α-cristobalite SiO<sub>2</sub>(101) with 4.9 Q³ silanols/nm², O atom (in C7H9MgO3; bonded to 2 O) of the adsorbed product of the step O-Mg(EtCp)* + O3 → O-Mg(EtCpO3)* (earlier: Mg(EtCp)2 binds at O-H and loses EtCp as EtCpH), adsorbed at an areal density of 0.61/nm² by PBEsol ΔSCF on r2SCAN+rVV10 geometries (remark: its lab check passed, but had no case like this; the product may have lower forms; less sure, as electrons probably drifted into a level that the hole pulls down) -> E<sub>B</sub>(O 1s) (adsorbate-free surface E<sub>vac</sub> = 0, calibrated to one experimental line) 538.94 eV, oxygen 1s core-electron binding energy shift (ΔCEBE) from the same level in the substrate 1.00 eV
hydroxyl-covered hexagonal La<sub>2</sub>O<sub>3</sub>(0001) bearing 10.0 OH groups per square nanometer, surface O atom (bonded to H and La, and to Al of the adsorbate; donating an H bond to O; 0.4 Å above the adsorbate-free surface's top heavy atom) beside the adsorbed product of the step O-H* + O-AlEt2* → (O)2AlEt* + C2H6 (earlier: AlEt3 monomer binds at O-H and loses Et as C2H6), adsorbed at an areal density of 0.83/nm² by HSE06 ΔSCF on r2SCAN+rVV10 geometries (remark: its lab check passed, but had no case like this; one of several forms of this termination; the surface is metastable, as it has a lower form; the product may have lower forms; a little less sure, as it converged slowly) -> E<sub>B</sub>(O 1s) (adsorbate-free surface E<sub>vac</sub> = 0, calibrated to one experimental line) 534.65 eV